Crystal & Space group & System & Functional & Remark & Result \\
\hline
TlLaCu$_6$Al$_8$O$_{24}$ & Pm$\bar{3}$, no. 200 & (100) surface & DFT-r2SCAN & - & surface energy 1.60 J/m² \\
RbHf2Ti2N5 & R-3m & - & DFT-r2SCAN & - & shear modulus 112 GPa; Young's modulus 280 GPa \\
Lu$_2$TaS$_6$ & P$\bar{3}$1m, no. 162 & (0001) surface & r2SCAN+D4 & - & work function 6.83 eV \\
BeGeAs$_2$ & I$\bar{4}$2d, no. 122 & H interstitial defect ($\mathrm{H_{i}}$) & the study of a defect (r2SCAN, against HSE06's band edges) & - & defect's formation energy in mid-gap, under the growth that favours it 2.13 eV \\
Mn$_2$Co$_5$Ir$_{13}$ & P4/mmm, no. 123 & - & DFT-r2SCAN & - & net magnetic moment 0.00 μB per atom \\
KSr$_7$Ir$_4$Ta$_4$O$_{24}$ & P$\bar{4}$, no. 81 & - & DFT-r2SCAN & the magnetic order is undecided & largest atomic moment 0.11 μB; magnetisation 0.02 T; size of the spin polarisation at Fermi level 57 %; lead of parallel spins over the best other order 3 meV per magnetic atom \\
PaCo2Si2 & I4/mmm & - & DFT-r2SCAN & - & formation energy -0.72 eV per atom \\
Fe$_9$Zn & Cmmm, no. 65 & - & DFT-r2SCAN & - & density 7.91 g/cm³; energy above competing phases 5 meV/atom; cohesive energy 4.35 eV/atom; states at Fermi level 0.64 per eV per atom \\
Be4ThN4 & P4/nbm & - & DFT-r2SCAN & - & shear modulus 133 GPa; Young's modulus 327 GPa \\
Mg$_2$Be$_6$Te$_3$Se$_5$ & Pm, no. 6 & - & r2SCAN+rVV10 & - & net magnetic moment 0.00 μB per atom \\
Zn3P2S8 & P-4n2 & - & DFT-r2SCAN & - & net magnetic moment 0.00 μB per atom \\
MgZnTe$_2$ & I$\bar{4}$2d, no. 122 & - & DFT-r2SCAN & - & density 4.58 g/cm³; energy above competing phases 14 meV/atom; cohesive energy 2.73 eV/atom \\
LaBiMgGeO$_6$ & R3, no. 146 & - & r2SCAN+U & - & calculated band gap 3.50 eV \\
ScVO4 & P-1 & - & DFT-r2SCAN & - & shear modulus 38 GPa; Young's modulus 99 GPa \\
Cu$_6$Mg$_3$Zn$_4$Al$_4$Se$_{16}$ & P1, no. 1 & - & DFT-HSE06 & - & calculated band gap 1.86 eV \\
CsKO & P2$_1$3, no. 198 & - & r2SCAN+rVV10 & - & mean surface energy of the equilibrium shape 0.30 J/m²; flatness of the equilibrium shape 1; elongation of the equilibrium shape 1; sphericity of the equilibrium shape 0.93; formation energy of a 5 nm particle -1.097 eV per atom \\
wurtzite BeTe & - & carriers: holes & a thermal average over PBEsol's bands (fitted to HSE06's, with spin-orbit coupling) & - & holes' conductivity mass on HSE06's bands 0.388 mₑ \\
half-Heusler ZrRuTe & - & (110) surface & DFT-r2SCAN & - & adsorption energy of whole CH4 in r2SCAN -0.25 eV \\
Mg$_{16}$CuGe$_{16}$Sb$_{31}$ & P2, no. 3 & - & HSEsol & - & density 4.62 g/cm³; energy above competing phases 117 meV/atom \\
CsRb$_3$InHf$_2$ZrSbO$_{12}$ & P3m1, no. 156 & - & G₀W₀@r2SCAN (with r2SCAN's spin-orbit coupling added) & - & calculated least direct gap by G0W0 with spin-orbit coupling 5.29 eV \\
SrHfSiO$_5$ & C2/c, no. 15 & ion: Mn2+, site: Sr & r2SCAN+U, scaled to measurement & - & energy of Mn²⁺'s emission from r2SCAN+U 2.05 eV \\
cubic Dy$_2$Ge$_2$O$_7$ & - & (211) surface & DFT-r2SCAN & - & surface energy 1.98 J/m² \\
GeSi & P2$_1$, no. 4 & - & DFT-r2SCAN & - & volume 21.4 Å³ per atom \\
Ni$_3$GaSi$_5$ & Imm2, no. 44 & (051) surface, spin-paired calculation & DFT-r2SCAN & - & surface energy 1.38 J/m² \\
Ni$_2$ZnGe$_3$ & C222$_1$, no. 20 & (311) surface, spin-paired calculation & DFT-r2SCAN & - & surface energy 1.20 J/m² \\
CuZn$_{23}$Mo$_7$TcN$_{32}$ & P1, no. 1 & - & r2SCANh & - & calculated band gap 1.69 eV \\
HfZrBr$_8$ & P2, no. 3 & Se substitutional on Br ($\mathrm{Se_{Br}}$) & the study of a defect (r2SCAN+rVV10, along one configuration coordinate) & - & room-temperature width of the acceptor's emission band 0.51 eV; defect's Huang-Rhys factor 40.8 \\
Sr$_2$BeSb$_2$ & Ibam, no. 72 & - & r2SCAN+rVV10 & - & formation energy -0.93 eV per atom \\
Ba7AgAl17Se32 & P1 & - & DFT-HSE06 & - & calculated band gap 2.65 eV \\
Ca$_3$MnN$_3$ & Cmcm, no. 63 & - & DFT-HSE06 & - & calculated band gap 1.54 eV \\
Ba$_4$Nb$_{12}$O$_{19}$ & Cmmm, no. 65 & - & DFT-r2SCAN & - & bulk modulus 193 GPa \\
Na$_2$BaBi$_3$ReO$_{13}$ & P$\bar{3}$, no. 147 & - & DFT-HSE06 & - & calculated least direct gap 2.71 eV; calculated band gap with spin-orbit coupling 2.69 eV \\